First-principles data

Task: estimate the DD-PBE0 on HSE06 geometries result for N on O's site next to a vacancy of O in MgO [Fm-3m] (charge 0, spin 1/2, about C2v symmetry, nucleus: Mg with 5 O at 2.02 to 2.10 Å, 3.12 Å from the atom with the most spin, mean of 2 alike) (remark: the isotropic part lacks core polarization).
Answer: isotropic ²⁵Mg hyperfine coupling a -12.0 MHz and axial ²⁵Mg hyperfine coupling b (A∥ = a + 2b) -1.42 MHz

Task: estimate the r²SCAN on HSE06 geometries result for Cl on O's site next to Mg on Al's site in α-Al2O3 [R-3c] (charge +1, spin 1/2, about C1 symmetry, nucleus: Mg with 4 O at 1.86 to 2.22 Å and 1 Cl at 2.32 Å, part of the defect, 2.62 Å from the atom with the most spin) (remark: this charge is never the stable one; the isotropic part lacks core polarization).
Answer: isotropic ²⁵Mg hyperfine coupling a 0.95 MHz and axial ²⁵Mg hyperfine coupling b (A∥ = a + 2b) -0.16 MHz

Q: What does DD-PBE0 on HSE06 geometries give for the Mg–C complex (MgB–CB) in hexagonal boron nitride (at the measured lattice, charge +1, spin 1/2, about C1 symmetry, nucleus: Mg with 4 N at 1.94 to 2.14 Å, part of the defect, 1.97 Å from the atom with the most spin) (remark: the isotropic part lacks core polarization)?
A: The isotropic ²⁵Mg hyperfine coupling a is 8.66 MHz and the axial ²⁵Mg hyperfine coupling b (A∥ = a + 2b) is -0.76 MHz.

Task: estimate the r²SCAN on HSE06 geometries result for the Si–Mg complex (SiN–MgSi) in β-silicon nitride (charge 0, spin 1/2, on the N site with 3 Si at a mean 1.73 Å, about Cs symmetry, nucleus: Mg with 3 N at 2.12 to 2.18 Å and 1 Si at 2.45 Å, part of the defect, 2.53 Å from the atom with the most spin) (remark: the isotropic part lacks core polarization).
Answer: isotropic ²⁵Mg hyperfine coupling a 0.92 MHz and axial ²⁵Mg hyperfine coupling b (A∥ = a + 2b) -3.47 MHz